{"formula": "KCr24S36", "sg": "P-3m1", "xc": "r2SCAN meta-GGA", "bulk elastic modulus [GPa]": 25}
{"formula": "aluminum nitride", "sg": "F4̄3m, No. 216", "xc": "r2SCAN meta-GGA", "bulk elastic modulus [GPa]": 210, "measured": "AlN (wurtzite, P63mc): bulk modulus 209 GPa (ultrasonics)"}
{"formula": "Cs₃W₂Si₂N₈", "sg": "Pmm2, No. 25", "xc": "r2SCAN meta-GGA", "bulk elastic modulus [GPa]": 128}
{"formula": "KSbS₂", "sg": "P2₁/c, No. 14", "xc": "DFT (PBEsol)", "bulk elastic modulus [GPa]": 12}